Simulation summary

compound	symmetry	system	functional	result
PtIrRh6	P4/mmm	-	r²SCAN	formation energy 0.0 eV per atom
cubic Laves phase Ru2Th	-	-	r²SCAN	real relative permittivity (n² − k²) at 633 nm -1.9; imaginary dielectric function ε_2(633 nm) 27
Am3Mn2Sb3O14	R-3m	-	r²SCAN+U	5s orbital population per Sb atom (occupied states) 0.7; mean energy of the filled antimony 5s states measured from the valence band edge -10.17 eV; 5p orbital population per Sb atom (occupied states) 1.1; mean energy of the filled antimony 5p states measured from the valence band edge -6.95 eV; 2p orbital population per O atom (occupied states) 5.0; mean energy of the filled oxygen 2p states measured from the valence band edge -4.60 eV
RuMoV2	P4/mmm	recoil-free γ-ray resonance absorption by ruthenium-99	r²SCAN	isomeric shift of ruthenium referred to Ru metal 0.13 mm/s; nuclear quadrupole coupling constant of ruthenium 0.49 mm/s; ruthenium electric field gradient (V_zz) 6.28 ×10²¹ V/m²; η of the EFG at Ru 0.00